DFT results

[DFT-HSE06] CuGePSe (#160), neutral Se-on-Cu antisite defect, supercell size: 28 atoms: density of states within about 0.4 eV of the Fermi level = 0.234 states/eV per atom